Calculated properties

compound & space group & system & functional & result \\
\hline
vacancy-ordered double perovskite Cs$_{2}$SnI$_{6}$ & - & - & r²SCAN+rVV10 & ρ 4.86 g/cc; E$_{hull}$ (compound itself excluded from the hull) -34 meV per atom; cohesion energy 2.61 eV/atom \\
LiB$_{9}$ & P6$_{3}$/mmc & - & DFT (PBE) & atomic volume 7.5 Å^3/atom \\
Ba(BF4)2 & C2/m & - & DD-r²SCANH with spin-orbit coupling & calculated band-gap energy 14.71 eV \\
Ba3La2Sb2Se3 & R3m & - & r²SCAN+rVV10 & ρ 5.44 g/cc; cohesion energy 4.88 eV/atom \\
half-Heusler ThPtSn & - & - & r2SCAN meta-GGA & atomic volume 26.2 Å^3/atom \\
Rb$_{2}$AlCrF$_{6}$ & Fm$\bar{3}$m & - & r²SCAN+U & formation enthalpy -3.07 eV/atom \\
Ni$_{2}$OsIr$_{3}$ & P4/mmm & without spin polarization & r2SCAN meta-GGA & B$_{0}$ 325 GPa \\
Rb$_{2}$PdBrF$_{3}$ & Amm2 & - & r2SCAN meta-GGA & atomic volume 22.6 Å^3/atom \\